At the DFT-r2SCAN level, calcium palladium arsenide (CaPdAs) in Pnma, orthorhombic shows a bulk modulus of 86 GPa.
At the PBEsol+DMFT at 600 K with a fixed double counting, paramagnetic level, nickel titanium nitride (NiTi2N3) in C2/m, monoclinic (double counting: fixed, bands: pbesol, kelvin: 600) shows an energy gap from paramagnetic DMFT of 0.0 eV, a DMFT mass enhancement of 4.94, a Sommerfeld constant per formula unit calculated within DMFT of 61.7 mJ/(mol K²), a largest PM-state long-lived site magnetic moment along one axis calculated with DMFT of 0.79 μ_B and a largest single-axis instantaneous local moment from dynamical mean-field theory of 1.35 μ_B.
At the HSEsol level, PbMg2O4 in Imma shows a calculated minimum direct band gap of 2.08 eV and a ρ of 6.48 g/cm3.
According to DFT-r2SCAN, the intermetallic Mn2Pd2Al (105) surface in I4/mmm, tetragonal has a work function of 4.42 eV.